DFT results

With r²SCAN, we obtain for an ordered substitutional alloy with Te occupying 1/16 of the Si sites in Si in Fd3̄m (neutral Si15Te cell of symmetry R3m, in tension along [111], other stresses relaxed) (remark: the cell distorts with no load, and only one orientation of that was followed; a metastable form, as the cell has a lower one with no load) a shortest Si-Si distance (among the unstrained crystal's neighbours, at the highest stress) of 2.33 Å, a longest Si-Si distance (among the unstrained crystal's neighbours, at the highest stress) of 2.77 Å, a shortest Si-Te distance (among the unstrained crystal's neighbours, at the highest stress) of 2.65 Å and a longest Si-Te distance (among the unstrained crystal's neighbours, at the highest stress) of 2.65 Å.